Within r²SCAN, an In atom (bonded to 4 O and 1 H; to 5 O without the defect; 2.07 Å from the defect) at an O vacancy holding two H (charge 0; as two H on metals; the missing O was bonded to 2 In, 1 Ga and 1 Zn; nearest metals Zn at 2.0 Å, Ga at 2.4 Å, In at 2.5 Å, In at 2.5 Å and Ga at 3.3 Å) in a-InGaZnO4 at a low density of 4.75 g/cm³ (remark: not checked against measurements; a learned potential made the glass; with the core hole its sign may differ) is found to have an initial-state ΔBE(In 1s) vs. the In mean in the defect-free film of 0.19 eV and an In 1s binding energy shift in the initial-state approximation, relative to the same atom without the defect of 0.21 eV.
Within PBEsol on HSE06 geometries, the F-Sn pair (F_O–Sn_Si) in α-quartz SiO2 (charge 0, spin 1/2, about C1 symmetry, nucleus: Sn with 3 O at 1.93 to 1.97 Å, part of the defect and with the most spin) is found to have a Voronoi atomic spin population ρ of 0.457 electrons.